Crystal	Case	Theory	Remark	Integrated IR absorption intensity per cell, polarised along the surface normal [km/mol]
clean Si(111)-2×2 with adatoms	band of the antisymmetric Si-H stretch of SiH3 bonded to Si (one mode per cell) at the reacting site after the step Si2H6(g) → Si2H5* + H* (at an adatom and the nearest rest atom (bare Si and bare Si)), 1.5 nm² cell	rev-vdW-DF2	not checked against measurements; the product may have lower forms	52
α-cristobalite SiO2(101) with 4.9 single silanols per nm²	band of the antisymmetric Si-O stretch of O bonded to two Si (one mode per cell) at the reacting site after the step O-H* + SiPh(OMe)3 → O-SiPh(OMe)2* + MeOH, 1.6 nm² cell	rev-vdW-DF2	not checked against measurements; the product may have lower forms	160